First-principles data

| Crystal | Space group | System | Theory | Remark | Result |
|---|---|---|---|---|---|
| rutile TiO2 | P42/mnm | Cr on Ti's site, net spin 1 μB at charge +1 and 2 μB at charge 0 | HSE06 + one-dimensional multiphonon theory | depends on the cell's size; other routes probably dominate; such values missed their lab check badly, and real capture can be far faster | direct non-radiative multiphonon capture cross-section for electrons at 300 K, defect initially in charge state +1 3.1e-23 cm²; direct non-radiative multiphonon capture cross-section for electrons at 150 K, defect initially in charge state +1 2.9e-24 cm²; direct non-radiative multiphonon capture cross-section for electrons at 450 K, defect initially in charge state +1 2.6e-22 cm²; C_n (300 K, direct multiphonon capture, defect charge q = +1 before capture) 3.9e-16 cm³/s; activation energy of the electron capture cross-section near 300 K, charge state +1 0.12 eV |
| silicon | - | arsenic–silicon complex (As(Si)–Si(i)), net spin moment: 0 μB for charge +1, 1 μB for charge 0 | HISS + one-dimensional multiphonon theory with HSE06 coupling | it has rearranged away from the named sites; one vibration describes it poorly; such values missed their lab check badly, and real capture can be far faster | direct NMP hole capture cross section, 300 K, charge state 0 1.5e-17 cm² |
| monoclinic HfO2 | P21/c | S on O's site next to a vacancy of O, on the O site with 3 Hf neighbours at a mean 2.08 Å and the O site with 3 Hf neighbours at a mean 2.08 Å, net spin 1 μB at charge +3 and 0 μB at charge +2, in a metastable form at charge +3 | DD-r2SCAN + one-dimensional multiphonon theory with HSE06 coupling | it has rearranged away from the named sites; one charge is never the lowest (negative U); the host also self-traps holes; from an extrapolated curve; other routes probably dominate; the repulsion is overstated; depends on where the coupling is taken; such values missed their lab check badly, and real capture can be far faster | direct NMP hole capture cross section, 300 K, charge state +2 1.5e-21 cm² |
| 4H-silicon carbide | - | carbon–chlorine complex (CSi–ClC), on a hexagonal C lattice site and a quasi-cubic Si lattice site, total spin moment 1 μB in the 0 charge state and 0 μB in the -1 charge state | r2SCAN + one-dimensional multiphonon theory with HSE06 coupling | the same atoms are lower as another defect; depends on the cell's size; such values missed their lab check badly, and real capture can be far faster | direct non-radiative multiphonon capture cross-section for electrons at 300 K, defect initially in charge state 0 2.9e-15 cm² |
| gallium nitride | - | calcium–manganese complex (CaGa–MnGa), net spin moment: 2 μB for charge +1, 3 μB for charge 0 | DD-r2SCAN + one-dimensional multiphonon theory with HSE06 coupling | such values missed their lab check badly, and real capture can be far faster | direct NMP hole capture cross section, 300 K, charge state 0 6e-15 cm² |
| rutile tin dioxide | P42/mnm | iridium replacing tin (IrSn), net spin moment: 2 μB for charge +1, 1 μB for charge 0 | HSE06 + one-dimensional multiphonon theory | other routes probably dominate; such values missed their lab check badly, and real capture can be far faster | direct non-radiative multiphonon capture cross-section for electrons at 300 K, defect initially in charge state +1 5.4e-23 cm²; direct non-radiative multiphonon capture cross-section for electrons at 150 K, defect initially in charge state +1 8.5e-23 cm²; direct non-radiative multiphonon capture cross-section for electrons at 450 K, defect initially in charge state +1 4.8e-23 cm²; C_n (300 K, direct multiphonon capture, defect charge q = +1 before capture) 1.3e-15 cm³/s; activation energy of the electron capture cross-section near 300 K, charge state +1 -0.01 eV |
| beta-gallium oxide | C2/m | fluorine–vacancy complex (FO–VGa), Ga site with 4 O neighbours at a mean 1.84 Å and O site with 3 Ga neighbours at a mean 1.91 Å, magnetic moment 3 μ_B at q = +1 and 2 μ_B at q = 0, metastable configuration at q = +1 | HISS + one-dimensional multiphonon theory with HSE06 coupling | the carrier changes its orbital on the way; the host also self-traps holes; from an extrapolated curve; such values missed their lab check badly, and real capture can be far faster | direct NMP hole capture cross section, 300 K, charge state 0 7.7e-15 cm² |
| α-alumina | - | lanthanum–vacancy complex (LaAl–VO), net spin moment: 1 μB for charge +1, 0 μB for charge 0 | HSE06 + one-dimensional multiphonon theory | other routes probably dominate; such values missed their lab check badly, and real capture can be far faster | direct non-radiative multiphonon capture cross-section for electrons at 300 K, defect initially in charge state +1 2.8e-19 cm²; direct non-radiative multiphonon capture cross-section for electrons at 150 K, defect initially in charge state +1 1.4e-19 cm²; direct non-radiative multiphonon capture cross-section for electrons at 450 K, defect initially in charge state +1 1e-18 cm²; C_n (300 K, direct multiphonon capture, defect charge q = +1 before capture) 5.2e-12 cm³/s; activation energy of the electron capture cross-section near 300 K, charge state +1 0.06 eV |
| bixbyite indium oxide | - | magnesium–vacancy complex (MgIn–VIn), first In site 6-coordinate by O, mean 2.18 Å, second In site 6-coordinate by O, mean 2.19 Å, spin-only moments 4 μB (charge +2) and 3 μB (charge +1) | HISS + one-dimensional multiphonon theory with HSE06 coupling | the same atoms are lower as another defect; from an extrapolated curve; other routes probably dominate; such values missed their lab check badly, and real capture can be far faster | direct non-radiative multiphonon capture cross-section for electrons at 300 K, defect initially in charge state +2 1.1e-18 cm² |
| zinc-blende GaAs | F-43m | C on As's site next to a vacancy of As, net spin 0 μB at charge +2 and 1 μB at charge +1 | HISS + one-dimensional multiphonon theory with HSE06 coupling | one charge is never the lowest (negative U); from an extrapolated curve; such values missed their lab check badly, and real capture can be far faster | direct NMP hole capture cross section, 300 K, charge state +1 2.9e-16 cm² |
| aluminum nitride | - | beryllium–vacancy complex (BeAl–VN), net spin moment: 0 μB for charge 0, 1 μB for charge -1 | DD-r2SCAN + one-dimensional multiphonon theory with HSE06 coupling | from an extrapolated curve; such values missed their lab check badly, and real capture can be far faster | direct non-radiative multiphonon capture cross-section for electrons at 300 K, defect initially in charge state 0 9.4e-16 cm² |
| zinc selenide | - | selenium-on-zinc antisite (SeZn), net spin moment: 1 μB for charge +1, 0 μB for charge 0 | HSE06 + one-dimensional multiphonon theory | such values missed their lab check badly, and real capture can be far faster | direct NMP hole capture cross section, 300 K, charge state 0 8.3e-16 cm²; direct NMP hole capture cross section, 150 K, charge state 0 4.7e-16 cm²; direct NMP hole capture cross section, 450 K, charge state 0 1.2e-15 cm²; hole trapping coefficient at 300 K via direct multiphonon emission, trap charge state 0 prior to capture 1e-08 cm³/s; local Arrhenius activation energy of the cross-section for capturing a hole at charge 0, near 300 K 0.02 eV |
| β-silicon nitride | - | magnesium–silicon complex (MgSi–SiN), on N bonded to 3 Si at 1.73 Å on average, magnetization 1 μB per cell at charge 0 and 0 μB per cell at charge -1, not the lowest-energy form at charge 0 | HISS + one-dimensional multiphonon theory with HSE06 coupling | it has rearranged away from the named sites; such values missed their lab check badly, and real capture can be far faster | direct non-radiative multiphonon capture cross-section for electrons at 300 K, defect initially in charge state 0 2e-22 cm² |
| gallium phosphide | - | copper replacing gallium (CuGa), net spin moment: 1 μB for charge -1, 0 μB for charge -2 | HSE06 + one-dimensional multiphonon theory | from an extrapolated curve; other routes probably dominate; such values missed their lab check badly, and real capture can be far faster | direct NMP hole capture cross section, 300 K, charge state -2 7.2e-22 cm²; direct NMP hole capture cross section, 150 K, charge state -2 8.9e-24 cm²; direct NMP hole capture cross section, 450 K, charge state -2 2.6e-20 cm²; hole trapping coefficient at 300 K via direct multiphonon emission, trap charge state -2 prior to capture 1e-14 cm³/s; local Arrhenius activation energy of the cross-section for capturing a hole at charge -2, near 300 K 0.21 eV |